Simulation summary

BEEF-vdW run on Pt2Sn3 [P6_3/mmc] finished: density of states within about 0.4 eV of the Fermi level = 0.371 states/eV per atom
B1WC run on SnPbGe6Se6Te2 [Pm] finished: theoretical band gap = 0.71 eV
TM run on A15 Nb3Al finished: density of states within about 0.4 eV of the Fermi level = 1.260 states/eV per atom
SOGGA11 run on Nb3WSi2C6 [P3m1], neutral vacant carbon site (site 1 of 6), supercell of 36 atoms finished: density of states within about 0.4 eV of the Fermi level = 0.477 states/eV per atom
HSE06 run on HP-Bi2O3, substitutional antimony on the bismuth site (3-fold site), 1 of 16 replaced (remark: doubtful: the cells may differ in a second way, such as a distortion that only some of them made, so their differences needn't come from the stated change) finished: theoretical widest gap near the Fermi level = 3.104 eV, theoretical gap between filled and empty levels = 3.104 eV; vs measured: undoped Bi2O3 (α, monoclinic, P21/c): band gap 2.8 eV
Stillinger-Weber (force field) run on ordered Cd0.75Zn0.25S0.25Te0.5Se0.25 [Pm] finished: shear modulus (Hill average) = 24.33 GPa, Young's modulus (Hill average) = 63.12 GPa, highest zone-centre vibration of the computed cell = 383.1 cm⁻¹, energy of mixing from Cd3ZnSTe3 and Cd3ZnSSe3 in the Amm2 structure = 23.11 meV/atom, Poisson's ratio (Hill average) = 0.297, longitudinal speed of sound in a polycrystal = 3.870 km/s
PBEsol run on YAlN2 [P4/mmm] finished: volume = 11.9 Å³/atom
LDA run on ordered Sr0.5Ca0.5Si2(100) [I-4m2], 10.8 Å thick layer (remark: doubtful) finished: density of states within about 0.2 eV of the Fermi level = 0.366 states/eV per atom
r2SCAN run on Ga3AlAs2Sb2 [Cm], (010) surface, 10.5 Å film finished: ionization energy = 4.98 eV
BEEF-vdW run on CdSn4Te5(110) [I4/mmm], 9.4 Å thick layer finished: theoretical band gap = 0.00 eV
r2SCAN run on TiWRu3Co3 [P4mm], substitutional molybdenum on the titanium site, 1 of 4 replaced finished: lattice constant a = 3.702 Å, lattice constant c = 7.405 Å, mean distance from the doped site to its 12 nearest neighbours = 2.644 Å, change in volume per atom = 0.046 %
mBEEF run on SrPd4In6(100) [I-42m], 10.5 Å thick layer (remark: doubtful: it includes the strain energy of another functional's geometry) finished: surface energy = 1.09 J/m2
OFR2 run on Ta6SbAs8P3 [P1], close pair finished: density of states within about 0.4 eV of the Fermi level = 0.149 states/eV per atom
PET-MAD-S 1.6 (machine-learned potential) run on Na4GaI5(100) [C2/m], 6.6 Å thick layer finished: surface energy = 0.34 J/m2
r2SCAN+D3(BJ)-ATM run on MgY2Zn4 [C2/m] finished: energy of formation = -0.37 eV/atom
r2SCAN+SOC run on Ge3Se4(010) [C2/m], 7.4 Å thick layer (remark: doubtful: it includes the strain energy of another functional's geometry) finished: surface energy = 0.16 J/m2
HSE06 run on Pt5AuZn2 [Pbam] finished: density of states within about 0.4 eV of the Fermi level = 0.585 states/eV per atom
PBEsol run on InSnBi [F-43m] (remark: doubtful) finished: density of states within about 0.4 eV of the Fermi level = 0.291 states/eV per atom
r2SCAN+SOC run on Au3Ag2In3 [C2/m] finished: density of states within about 0.4 eV of the Fermi level = 0.293 states/eV per atom
r2SCANh run on ordered MgSn1.5Ge0.5O3 [Cm] finished: theoretical band gap = 2.62 eV
mBEEF run on GaAl4N2P3 [I-4m2], (100) surface, 5.4 Å film finished: ionization energy = 4.79 eV
LDA run on Sc5Ga2N7 [C2/m] (remark: doubtful: it includes the strain energy of another functional's geometry) finished: energy of formation = -1.70 eV/atom
r2SCAN run on Ag3PO4 [R3c], substitutional germanium on the phosphorus site, 1 of 8 replaced finished: substitution energy = 3.84 eV
PBEsol run on PdCuZn2 [P4/mmm], neutral vacant palladium site, 32-atom simulation cell, with respect to the elemental phases finished: defect formation energy = 1.70 eV
LAK run on Ca3Y3AgS8 [R-3m] finished: theoretical widest gap near the Fermi level = 0.637 eV, theoretical gap between filled and empty levels = 0.637 eV
HSE06 run on PtNi2Cu3Al6 [P4mm], substitutional silver on the nickel site (site 1 of 2), 1 of 8 replaced (remark: doubtful: it includes the strain energy of another functional's geometry) finished: substitution energy = 1.70 eV
PBEsol run on Pb3S2Te [P-1], substitutional antimony on the tellurium site, 1 of 4 replaced finished: theoretical gap between filled and empty levels = 0.000 eV
PBEsol run on TiPt2CuAl2 [P2/m] (remark: without LO-TO splitting) finished: top optical phonon = 442 cm-1
r2SCAN run on Zr2TiMoC4 [R3m], neutral native carbon interstitial, supercell of 32 atoms finished: largest shift of a host atom = 0.575 Å
HSE06 run on ScBiRu2O6 [R3], neutral vacant ruthenium site (site 1 of 2), 30-atom simulation cell, with respect to the elemental phases (remark: doubtful: it includes the strain energy of another functional's geometry) finished: defect formation energy = 0.75 eV
rev-vdW-DF2 run on Ca6AuSb2, (10-10) film, ~14 Å thick, indexed on the ordered crystal's axes finished: density of states within about 0.2 eV of the Fermi level = 0.380 states/eV per atom
r2SCAN run on SrMgPd2(11-20) [R-3m], 13.5 Å thick layer finished: surface energy = 0.93 J/m2